The H_i–O_i complex in InGaZnO4 in P2/m, monoclinic (Ga and Zn ordered in rows, charge +1, C1 symmetry, local vibrational mode: the highest of 4, mainly a stretch of O-H) was studied in PBEsol at r2SCAN's lattice (remark: rough, as the stretch pulls hard on its neighbours), where its harmonic wavenumber equals 2993 cm-1.